rev-vdW-DF2 predicts that breakdown of CCHCCO already adsorbed on ruthenium (10-15) into CCHC* and CO* has a C–C separation in the transition state of the bond undergoing scission of 1.77 Å, an imaginary frequency of the transition state (magnitude, rigid slab) of 372 1/cm, a q_ads(TS), net Bader charge of -1.03 e and a ZPE correction to E_a,fwd of -0.04 eV.